Calculated properties

harmonic transition-state theory on rev-vdW-DF2 run on elementary step RhCl(CO)2* → RhCl(CO)* + CO* on Rh(211) at an O precoverage of 7.5 nm⁻², in-plane cell area 1.07 nm² (remark: this method missed its lab check on clean surfaces' barriers; the layer rearranges into a higher form than its reference, and a lower one may exist; the barrier may be too high, as the path starts above the reactants' lowest state; may be too fast, as any rise to the separated fragments isn't counted) finished: log10 of the forward rate coefficient in s⁻¹ at 200 °C = 8.2, log10 of the forward rate coefficient in s⁻¹ at 300 °C = 9.1, log10 of the forward rate coefficient in s⁻¹ at 400 °C = 9.8
harmonic transition-state theory on RPBE//rev-vdW-DF2 run on Ir(hfac)(CO)2* → Ir(hfac)(CO)* + CO* on Ir(211) + 4.4 Al/nm², 1.82 nm² cell, hfac: hexafluoroacetylacetonate (remark: it may split as it lands; may be too fast, as any rise to the separated fragments isn't counted) finished: log10 of the forward rate coefficient in s⁻¹ at 200 °C = 9.8, log10 of the forward rate coefficient in s⁻¹ at 300 °C = 10.4, log10 of the forward rate coefficient in s⁻¹ at 400 °C = 10.8
harmonic transition-state theory on rev-vdW-DF2 run on HfSi(210) surface reaction SiCl2OCH3* → SiClOCH3* + Cl* (Si-terminated slab, cell edges b < c < a) (remark: this method missed its lab check on barriers) finished: log10 of the forward rate coefficient in s⁻¹ at 200 °C = 12.4, log10 of the forward rate coefficient in s⁻¹ at 300 °C = 12.5, log10 of the forward rate coefficient in s⁻¹ at 400 °C = 12.5, log10 of the reverse reaction rate per site in s⁻¹ at unit coverages and 300 °C = 10.4
harmonic transition-state theory on rev-vdW-DF2 run on SiBrI(ads) → SiBr(ads) + I(ads) on tetragonal MoSi2(110) (Mo/Si termination) (remark: this method missed its lab check on barriers; no saddle, as the path falls straight to the products) finished: log10 of the forward rate coefficient in s⁻¹ at 200 °C = 11.9, log10 of the forward rate coefficient in s⁻¹ at 300 °C = 12.0, log10 of the forward rate coefficient in s⁻¹ at 400 °C = 12.1, log10 of the reverse reaction rate per site in s⁻¹ at unit coverages and 300 °C = 11.1
harmonic transition-state theory on rev-vdW-DF2 run on the reaction Al(CH3)2Cl* → Al(CH3)2* + Cl* on Al/Rh-terminated RhAl(110) precovered with 5.9 Cl per nm², 1.01 nm² cell (remark: this method missed its lab check on clean surfaces' barriers; the layer rearranges into a higher form than its reference, and a lower one may exist; an adsorbed state may be short-lived; only an estimate, as no saddle converged; may be too fast, as any rise to the separated fragments isn't counted) finished: log10 of the forward rate coefficient in s⁻¹ at 200 °C = 5.8, log10 of the forward rate coefficient in s⁻¹ at 300 °C = 7.2, log10 of the forward rate coefficient in s⁻¹ at 400 °C = 8.1
harmonic transition-state theory on rev-vdW-DF2 run on formation of HCO* and OH* from HCOOH* on molybdenum (321) precovered with (CH3)3CN at an areal density of 3.0 × 10¹⁴ cm⁻², in-plane cell area 1.67 nm² (remark: this method missed its lab check on clean surfaces' barriers; the layer rearranges into a lower form than its reference; the layer has a lower arrangement that the search missed; counts from the reactant's rearranged layer; the top may be too high, as its layer is in a higher form than the reactant's; the search may have missed a lower arrangement of the layer) finished: log10 of the forward rate coefficient in s⁻¹ at 200 °C = 9.6, log10 of the forward rate coefficient in s⁻¹ at 300 °C = 10.2, log10 of the forward rate coefficient in s⁻¹ at 400 °C = 10.7
harmonic transition-state theory on r2SCAN+rVV10//rev-vdW-DF2 run on reaction MoCl4* + SiH3* → MoCl3* + SiH3Cl* on the Si-terminated Mo5Si3(110) surface (remark: the same calculation in rev-vdW-DF2 missed its lab check on barriers; a bond is so stretched that an adsorbate may be little more than its pieces; the barrier may be far too high, as the path may not begin at the reactant's lowest pose; the path may not begin at the reactant's pose) finished: log10 of the forward rate constant in site⁻¹ s⁻¹ at 200 °C and unit coverages = -0.9, log10 of the forward rate constant in site⁻¹ s⁻¹ at 300 °C and unit coverages = 1.6, log10 of the forward rate constant in site⁻¹ s⁻¹ at 400 °C and unit coverages = 3.3
harmonic transition-state theory on RPBE//rev-vdW-DF2 run on SiH3CH3(ads) → CH3(ads) + SiH3(ads) on the Si-terminated (10-12) surface of NbSi2 at a CH3O precoverage of 7.8 nm⁻², in-plane cell area 1.53 nm² (remark: the surface itself rearranges; an adsorbed state may be short-lived; the layer rearranges into a higher form than its reference, and a lower one may exist; only an estimate, as no saddle converged; the reactant is unbound in this method, so this means little) finished: log10 of the forward rate coefficient in s⁻¹ at 200 °C = -27.6, log10 of the forward rate coefficient in s⁻¹ at 300 °C = -21.1, log10 of the forward rate coefficient in s⁻¹ at 400 °C = -16.6
harmonic transition-state theory on RPBE//rev-vdW-DF2 run on reaction Ni(dmap)2* → Ni(CH3N(CH3)CHCH(CH3)O)(dmap)* + H* on Ni/Si-terminated NiSi(111) precovered with 7.8 Ni per nm², 1.54 nm² cell, dmap: 1-dimethylamino-2-propoxide (remark: may be too fast, as any rise to the separated fragments isn't counted) finished: log10 of the forward rate coefficient in s⁻¹ at 200 °C = -5.4, log10 of the forward rate coefficient in s⁻¹ at 300 °C = -2.2, log10 of the forward rate coefficient in s⁻¹ at 400 °C = 0.0, common logarithm of the reaction probability per molecule striking the surface from the gas at 300 °C = -12.8
harmonic transition-state theory on r2SCAN+rVV10//rev-vdW-DF2 run on reaction Ru(CH3)Cp(CO)2* → Ru(CH3)(CO)2* + (Cp)* on Ru(0001) precovered with 1.9 (Cp) per nm², in-plane cell area 1.59 nm² (remark: the same calculation in rev-vdW-DF2 missed its lab check on clean surfaces' barriers; only an estimate, as no saddle converged; may be too fast, as any rise to the separated fragments isn't counted) finished: log10 of the forward rate coefficient in s⁻¹ at 200 °C = 8.3, log10 of the forward rate coefficient in s⁻¹ at 300 °C = 9.1, log10 of the forward rate coefficient in s⁻¹ at 400 °C = 9.7, common logarithm of the reaction probability per surface collision from the gas phase at 300 °C, layer blocking not included = 0.0
harmonic transition-state theory on rev-vdW-DF2 run on reaction Al(iPr-amd)(C2H5)2* → Al(C2H5)2* + iPr-amd* on Al/Cu-terminated η2-CuAl(001) (axes b < c < a), iPr-amd: N,N'-diisopropylacetamidinate (remark: this method missed its lab check on barriers) finished: log10 of the forward rate coefficient in s⁻¹ at 200 °C = 13.0, log10 of the forward rate coefficient in s⁻¹ at 300 °C = 13.1, log10 of the forward rate coefficient in s⁻¹ at 400 °C = 13.1, log10 of the reverse reaction rate per site in s⁻¹ at unit coverages and 300 °C = 5.6, common logarithm of the reaction probability per molecule striking the surface from the gas at 300 °C = 0.0
harmonic transition-state theory on RPBE//rev-vdW-DF2 run on the reaction SiCl3F* → SiCl3* + F* on Co/Si-terminated CoSi2(110) (remark: the path may rise further; only an estimate, as no saddle converged; the reactant is unbound in this method, so this means little) finished: log10 of the forward rate coefficient in s⁻¹ at 200 °C = 2.5, log10 of the forward rate coefficient in s⁻¹ at 300 °C = 4.1, log10 of the forward rate coefficient in s⁻¹ at 400 °C = 5.3
harmonic transition-state theory on rev-vdW-DF2 run on loss of a C atom from CCHCHCHCC* to the Al/Ru-terminated RuAl(110) surface, leaving CCHCHCHC* + C* (remark: this method missed its lab check on barriers) finished: log10 of the forward rate coefficient in s⁻¹ at 200 °C = 0.0, log10 of the forward rate coefficient in s⁻¹ at 300 °C = 2.1, log10 of the forward rate coefficient in s⁻¹ at 400 °C = 3.6, log10 of the reverse reaction rate per site in s⁻¹ at unit coverages and 300 °C = -3.4
harmonic transition-state theory on r2SCAN+rVV10//rev-vdW-DF2 run on Si2H6* dissociation to 2 SiH3* on NiSi2(111) (Si-terminated) with a preadsorbed CH2CHCH2 coverage of 5.2 nm⁻², in-plane cell area 1.15 nm² (remark: the same calculation in rev-vdW-DF2 missed its lab check on clean surfaces' barriers; the surface itself rearranges; the layer rearranges into a lower form than its reference; the layer has a lower arrangement that the search missed; counts from the reactant's rearranged layer; the search may have missed a lower arrangement of the layer; no saddle, and the path may rise further) finished: log10 of the forward rate coefficient in s⁻¹ at 200 °C = -16.2, log10 of the forward rate coefficient in s⁻¹ at 300 °C = -10.8, log10 of the forward rate coefficient in s⁻¹ at 400 °C = -7.0
harmonic transition-state theory on optB88-vdW//rev-vdW-DF2 run on reaction Al(N(CH3)2)2* → Al(N(CH3)2)* + N(CH3)2* on Al/Cu-terminated θ-CuAl2(101) (remark: the same calculation in rev-vdW-DF2 missed its lab check on barriers; the surface itself rearranges) finished: log10 of the forward rate coefficient in s⁻¹ at 200 °C = 9.4, log10 of the forward rate coefficient in s⁻¹ at 300 °C = 10.1, log10 of the forward rate coefficient in s⁻¹ at 400 °C = 10.6, log10 of the reverse reaction rate per site in s⁻¹ at unit coverages and 300 °C = 9.1
harmonic transition-state theory on r2SCAN+rVV10//rev-vdW-DF2 run on the reaction SiH3N(CH3)2* → N(CH3)2* + SiH3* on Co/Si-terminated CoSi(100) precovered with 3.4 CH2CHCH2 per nm², 1.17 nm² cell (remark: the same calculation in rev-vdW-DF2 missed its lab check on clean surfaces' barriers; an adsorbed state may be short-lived; it may split as it lands; the layer rearranges into a higher form than its reference, and a lower one may exist; only an estimate, as no saddle converged; the slab's lower magnetic state isn't used; may be too fast, as any rise to the separated fragments isn't counted) finished: log10 of the forward rate coefficient in s⁻¹ at 200 °C = -4.5, log10 of the forward rate coefficient in s⁻¹ at 300 °C = -1.6, log10 of the forward rate coefficient in s⁻¹ at 400 °C = 0.4
harmonic transition-state theory on r2SCAN+rVV10//rev-vdW-DF2 run on the reaction Al(CH3)2Cl* → Al(CH3)Cl* + CH3* on Al/Sc-terminated Al3Sc(111) precovered with 3.0 (Cp) per nm², 2.03 nm² cell (remark: the same calculation in rev-vdW-DF2 missed its lab check on clean surfaces' barriers; the surface itself rearranges; may include a further rebuilding of the surface; may be too fast, as any rise to the separated fragments isn't counted) finished: log10 of the forward rate coefficient in s⁻¹ at 200 °C = 3.3, log10 of the forward rate coefficient in s⁻¹ at 300 °C = 4.8, log10 of the forward rate coefficient in s⁻¹ at 400 °C = 5.9
harmonic transition-state theory on r2SCAN+rVV10//rev-vdW-DF2 run on reaction Hf(CpH)(NH2)Cl* → Hf(CpH)Cl* + NH2* on Hf/N-terminated HfN(100) (remark: the same calculation in rev-vdW-DF2 missed its lab check on barriers) finished: log10 of the forward rate coefficient in s⁻¹ at 200 °C = -0.1, log10 of the forward rate coefficient in s⁻¹ at 300 °C = 2.2, log10 of the forward rate coefficient in s⁻¹ at 400 °C = 3.7, log10 of the reverse reaction rate per site in s⁻¹ at unit coverages and 300 °C = 9.6
harmonic transition-state theory on RPBE//rev-vdW-DF2 run on reaction Ni(Cp)* → Ni* + (Cp)* on Al-terminated Ni2Al3(10-11) (remark: a much lower path may exist) finished: log10 of the forward rate coefficient in s⁻¹ at 200 °C = -5.6, log10 of the forward rate coefficient in s⁻¹ at 300 °C = -2.6, log10 of the forward rate coefficient in s⁻¹ at 400 °C = -0.4, log10 of the reverse reaction rate per site in s⁻¹ at unit coverages and 300 °C = 5.7
harmonic transition-state theory on RPBE//rev-vdW-DF2 run on reaction Zr(MeCp)(CH3)* → Zr(CH3)* + (MeCp)* on Si-terminated ZrSi2(021) (axes c < a < b) (remark: no saddle was found on the path) finished: log10 of the forward rate coefficient in s⁻¹ at 200 °C = -2.0, log10 of the forward rate coefficient in s⁻¹ at 300 °C = 1.1, log10 of the forward rate coefficient in s⁻¹ at 400 °C = 3.3, log10 of the reverse reaction rate per site in s⁻¹ at unit coverages and 300 °C = 8.4
harmonic transition-state theory on RPBE//rev-vdW-DF2 run on acac* + CH3CH2OH* → Hacac* + CH3CH2O* on Pt(111), Hacac: acetylacetone (enol), acac: acetylacetonate finished: log10 of the forward rate constant in site⁻¹ s⁻¹ at 200 °C and unit coverages = 6.6, log10 of the forward rate constant in site⁻¹ s⁻¹ at 300 °C and unit coverages = 7.6, log10 of the forward rate constant in site⁻¹ s⁻¹ at 400 °C and unit coverages = 8.3, log10 of the reverse reaction rate per site in s⁻¹ at unit coverages and 300 °C = 13.1
harmonic transition-state theory on RPBE//rev-vdW-DF2 run on decomposition of chemisorbed or physisorbed Si3H8 to surface-bound SiH3SiH2SiH2 and H on Si/Ti-terminated Ti5Si3(0001) (remark: the program warned about an electronic state; it probably has a faster way to split) finished: log10 of the forward rate coefficient in s⁻¹ at 200 °C = 7.8, log10 of the forward rate coefficient in s⁻¹ at 300 °C = 8.6, log10 of the forward rate coefficient in s⁻¹ at 400 °C = 9.1, common logarithm of the reaction probability per molecule striking the surface from the gas at 300 °C = 0.0
harmonic transition-state theory on r2SCAN+rVV10//rev-vdW-DF2 run on reaction Al(N(CH3)2)3* → Al(N(CH3)2)2* + N(CH3)2* on Al/Ni-terminated NiAl(110) precovered with 4.3 N(CH3)2 per nm², in-plane cell area 1.64 nm² (remark: the same calculation in rev-vdW-DF2 missed its lab check on clean surfaces' barriers; the barrier may be far too high, as the path may not begin at the reactant's lowest pose; the saddle has no imaginary mode on a rigid slab; the layer rearranges into a higher form than its reference, and a lower one may exist; the search may have missed a lower arrangement of the layer; may be too fast, as any rise to the separated fragments isn't counted) finished: log10 of the forward rate coefficient in s⁻¹ at 200 °C = -16.0, log10 of the forward rate coefficient in s⁻¹ at 300 °C = -11.9, log10 of the forward rate coefficient in s⁻¹ at 400 °C = -8.9, common logarithm of the reaction probability per surface collision from the gas phase at 300 °C, layer blocking not included = -23.1
harmonic transition-state theory on r2SCAN+rVV10//rev-vdW-DF2 run on the reaction C2H5* → CH3* + CH2* on Al-terminated D023-ZrAl3(110) (remark: the same calculation in rev-vdW-DF2 missed its lab check on barriers) finished: log10 of the forward rate coefficient in s⁻¹ at 200 °C = -5.5, log10 of the forward rate coefficient in s⁻¹ at 300 °C = -2.2, log10 of the forward rate coefficient in s⁻¹ at 400 °C = 0.1, log10 of the reverse reaction rate per site in s⁻¹ at unit coverages and 300 °C = -6.2